Calculated properties

crystal  symmetry  system  method  remark  result
Cr₂HfN₂V  Amm2  -  r2SCAN meta-GGA  doubtful  density of states within about 0.2 eV of the Fermi level 0.550 states/eV per atom; spin polarisation near the Fermi level 22.14 %; largest spin moment on one atom 2.160 μB
Ag₅Cu₃  P2/m  +1.6% biaxial strain in the (001) plane, other dimensions held  r2SCAN meta-GGA  -  density of states within about 0.2 eV of the Fermi level 0.305 states/eV per atom; energy relative to the unstrained cell 6.003 meV/atom; mean in-plane stress, positive in tension 3.795 GPa
CoPt₄  I4/mmm  -  vdW-DF-cx  -  density of states within about 0.2 eV of the Fermi level 1.373 states/eV per atom; spin polarisation near the Fermi level -7.10 %; largest spin moment on one atom 1.850 μB
Pt3Ni3GeSi2  I-4m2  at 6 GPa  MS0  -  density of states within about 0.2 eV of the Fermi level 0.306 states/eV per atom
SnTaSTe3  P3m1  -  HSE06+D3(BJ)  -  density of states within about 0.2 eV of the Fermi level 0.570 states/eV per atom
LaSi₂Zn₂  P4/mmm  -  WC  -  density of states within about 0.2 eV of the Fermi level 0.331 states/eV per atom
Al₃Mg  I4/mmm  on the lattice of VAl3  HSEsol  -  density of states within about 0.2 eV of the Fermi level 0.296 states/eV per atom; mean Fermi velocity 14.11 10⁵ m/s
C₄Si₃V  R3m  on the lattice of NbSi3C4  DFT (PBEsol)  -  density of states within about 0.2 eV of the Fermi level 0.269 states/eV per atom; spin polarisation near the Fermi level 3.17 %; largest spin moment on one atom 0.663 μB
Mn3ZnGe2  P6/mmm  -  DFT-LDA  -  density of states within about 0.2 eV of the Fermi level 1.080 states/eV per atom; largest spin moment on one atom 0.000 μB
InMnRh₂  P4/mmm  -2% biaxial strain in the (001) plane  HSE06 hybrid DFT  -  density of states within about 0.2 eV of the Fermi level 0.189 states/eV per atom; spin polarisation near the Fermi level -12.52 %; largest spin moment on one atom 4.281 μB; energy relative to the unstrained cell 10.49 meV/atom; mean in-plane stress, positive in tension -5.461 GPa
Al₂Ge₂Sr₃  Immm  -0.75% biaxial strain in the (100) plane  DFT (PBEsol)  -  density of states within about 0.2 eV of the Fermi level 0.300 states/eV per atom; energy relative to the unstrained cell 1.012 meV/atom; mean in-plane stress, positive in tension -0.734 GPa
WAl5  R32  +2% biaxial strain in the (10-10) plane, other dimensions held  r2SCAN meta-GGA  -  density of states within about 0.2 eV of the Fermi level 0.263 states/eV per atom; energy relative to the unstrained cell 12.72 meV/atom; mean in-plane stress, positive in tension 6.472 GPa